Simulation summary

At the DFT-PBEsol level, LaZn (Pm-3m) (remark: without LO-TO splitting) shows a highest phonon wavenumber at q = 0 (without LO–TO splitting) of 122 cm-1.

According to MACE-MPA-0 (machine-learned potential), AgAl5 (P2/m) (remark: without LO-TO splitting) has a highest phonon wavenumber at q = 0 (without LO–TO splitting) of 257 cm-1.

At the PET-OMAD-S (machine-learned potential) level, CuRu3Al2 (P-3m1) (remark: without LO-TO splitting) shows a highest phonon wavenumber at q = 0 (without LO–TO splitting) of 342 cm-1.

According to DFT (LDA), strontium nitride chloride (R-3m) (remark: without LO-TO splitting) has a highest phonon wavenumber at q = 0 (without LO–TO splitting) of 402 cm-1.

At the PET-OMAD-S (machine-learned potential) level, hcp rhenium (P63/mmc) (at 2 GPa) (remark: without LO-TO splitting) shows a highest phonon wavenumber at q = 0 (without LO–TO splitting) of 152 cm-1.

At the DFT-PBEsol level, Sr2InTaO6 (I4/m) (remark: without LO-TO splitting) shows a highest phonon wavenumber at q = 0 (without LO–TO splitting) of 817 cm-1.

At the DFT-PBEsol level, L12 LaPd3 (-3.6% biaxial strain in the (001) plane) (remark: without LO-TO splitting) shows a highest phonon wavenumber at q = 0 (without LO–TO splitting) of 180 cm-1.

At the DFT-PBEsol level, rhombohedral silver bismuth diselenide (R-3m) (remark: without LO-TO splitting) shows a highest phonon wavenumber at q = 0 (without LO–TO splitting) of 155 cm-1.

At the PET-OMAD-S (machine-learned potential) level, AlB2-type scandium diboride (at 15 GPa) (remark: without LO-TO splitting) shows a highest phonon wavenumber at q = 0 (without LO–TO splitting) of 852 cm-1.

According to DFT-PBEsol, sodium antimony hexafluoride (Fm-3m) (at 1.5 GPa) (remark: without LO-TO splitting) has a highest phonon wavenumber at q = 0 (without LO–TO splitting) of 647 cm-1.

At the DFT-PBEsol level, Ta2WN3 (P-62m) (remark: without LO-TO splitting) shows a highest phonon wavenumber at q = 0 (without LO–TO splitting) of 676 cm-1.

At the DFT-PBEsol level, Ir2Sb (Fm-3m) (remark: without LO-TO splitting) shows a highest phonon wavenumber at q = 0 (without LO–TO splitting) of 228 cm-1.